DFT results

We ran PBEsol+D3 on a Pb_Al center in ordered Ga0.25Al0.75N (space group P-43m, No. 215) (substituted fraction x = 1/12) and found that its cell spin magnetic moment is 0.926 μ_B and its maximum atom-resolved spin moment is 0.125 μ_B.

We ran WC on a neutral V_O center (next to 1 Cd and 3 Mn) in Cd2Mn3O8 (space group P63mc, No. 186) (26-atom host supercell) and found that its cell spin magnetic moment is 18 μ_B and its maximum atom-resolved spin moment is 2.780 μ_B.

When Si substituting for Ga in GaAl3P2As2 (space group Pm) (1 in 4) is calculated with LDA (remark: doubtful), the cell spin magnetic moment is 0.155 μ_B and the maximum atom-resolved spin moment is 0.046 μ_B.

We ran r2SCANh on a neutral V_Al center (site 3 of 4) in In2Al4NP5 (space group P1, No. 1) (24-atom host supercell) (remark: doubtful) and found that its cell spin magnetic moment is 0.500 μ_B and its maximum atom-resolved spin moment is 0.107 μ_B.

We ran LDA on a neutral V_Bi center in cubic Li3Bi (space group Fm-3m, No. 225) (32-atom host supercell) (remark: doubtful: the moment doesn't fit the electron count, so bands are partly filled on this k-mesh) and found that its cell spin magnetic moment is 0.526 μ_B and its maximum atom-resolved spin moment is 0.015 μ_B.

When Ge substituting for As in GaAlAsP (space group I212121) (1 in 8) is calculated with r²SCAN (remark: doubtful), the cell spin magnetic moment is 0.295 μ_B and the maximum atom-resolved spin moment is 0.053 μ_B.

We ran PBEsol on a Sc_Hf center (site 3 of 3) in Hf5Co4Ni (space group P4/mmm, No. 123) (10% Sc substitution) (remark: doubtful) and found that its cell spin magnetic moment is 2.141 μ_B and its maximum atom-resolved spin moment is 0.493 μ_B.

When vanadium replacing W (site 2 of 4) in ordered WS1.5Se0.5 (space group P3m1, No. 156) (8.33% V substitution) is calculated with PBE+D3(BJ) (remark: doubtful), the cell spin magnetic moment is 0.171 μ_B and the maximum atom-resolved spin moment is 0.084 μ_B.

When a neutral Cd_Al center in ZnCdAl4O8 (space group F-43m, No. 216) (28-atom host supercell) is calculated with PBEsol (remark: doubtful), the cell spin magnetic moment is 0.475 μ_B and the maximum atom-resolved spin moment is 0.097 μ_B.

We ran PBEsol on vanadium replacing Ti in TiSi2O6 (space group C2, No. 5) (substituted fraction x = 1/4) and found that its cell spin magnetic moment is 1 μ_B and its maximum atom-resolved spin moment is 0.884 μ_B.

When C substituting for N (next to 4 Al and 2 Ga) in ScGaAl6N8 (space group C2/m) (4.17% C) is calculated with WC (remark: doubtful: the moment doesn't fit the electron count, so bands are partly filled on this k-mesh), the cell spin magnetic moment is 0.852 μ_B and the maximum atom-resolved spin moment is 0.277 μ_B.

We ran PBEsol on Fe substituting for Zn (site 7 of 7) in MgZn7O8 (space group P3m1) (1 in 21) (remark: doubtful: the moment doesn't fit the electron count, so bands are partly filled on this k-mesh) and found that its cell spin magnetic moment is 4.25 μ_B and its maximum atom-resolved spin moment is 3.314 μ_B.

We ran PBEsol on a neutral V_F center (3-fold site) in cotunnite-type CaF2 (24-atom host supercell) and found that its cell spin magnetic moment is 1 μ_B and its maximum atom-resolved spin moment is 0.035 μ_B.

We ran vdW-DF on a neutral Pd vacancy in Sr2PdO3 (space group Immm) (under +3.6% of biaxial strain in the (001) plane, 30-atom cell) (remark: doubtful) and found that its cell spin magnetic moment is 2 μ_B and its maximum atom-resolved spin moment is 0.272 μ_B.

When P substituting for S (site 3 of 3) in Sn2S3Se (space group Imm2) (1 in 12) is calculated with LDA, the cell spin magnetic moment is 1 μ_B and the maximum atom-resolved spin moment is 0.552 μ_B.

When a neutral Ge vacancy (site 4 of 9) in Ge9Si (space group Cm) (30-atom cell) is calculated with PBE (remark: doubtful), the cell spin magnetic moment is 0.222 μ_B and the maximum atom-resolved spin moment is 0.018 μ_B.

When a N_O center in Bi2O2S (space group I4/mmm, No. 139) (substituted fraction x = 1/10) is calculated with WC (remark: doubtful), the cell spin magnetic moment is 1 μ_B.

When a neutral V_Ge center (site 3 of 4) in Ge2Si5 (space group Cm, No. 8) (42-atom host supercell) is calculated with PBE (remark: doubtful), the cell spin magnetic moment is 0.248 μ_B and the maximum atom-resolved spin moment is 0.028 μ_B.

We ran PBEsol on a Sn_Al center (4-fold site) in MgAl2O4 (space group R3m, No. 160) (substituted fraction x = 1/8) (remark: doubtful) and found that its cell spin magnetic moment is 0.440 μ_B and its maximum atom-resolved spin moment is 0.130 μ_B.

When a Sr_La center in La2Ti2O7 pyrochlore (substituted fraction x = 1/8) is calculated with r²SCAN (remark: doubtful: the moment doesn't fit the electron count, so bands are partly filled on this k-mesh), the cell spin magnetic moment is 0.678 μ_B and the maximum atom-resolved spin moment is 0.069 μ_B.

We ran PBEsol on Hf substituting for Y (4-fold site) in LaY2LuO6 (space group P3m1) (1 in 6) (remark: doubtful) and found that its cell spin magnetic moment is 0.116 μ_B and its maximum atom-resolved spin moment is 0.023 μ_B.

We ran PBE+D3(BJ) on a neutral Zn vacancy in MgCd2ZnS4 (space group P3m1) (32-atom cell) and found that its cell spin magnetic moment is 1.971 μ_B and its maximum atom-resolved spin moment is 0.282 μ_B.

We ran PBE0 on a P_Se center (site 2 of 6) in ordered Mg0.5Zn0.5Se (space group P3m1, No. 156) (substituted fraction x = 1/18) (remark: doubtful) and found that its cell spin magnetic moment is 0.000 μ_B and its maximum atom-resolved spin moment is 0.000 μ_B.

We ran PBE on Pb substituting for Sc in ScPO4 (space group I-4) (1 in 4) and found that its cell spin magnetic moment is 1 μ_B and its maximum atom-resolved spin moment is 0.120 μ_B.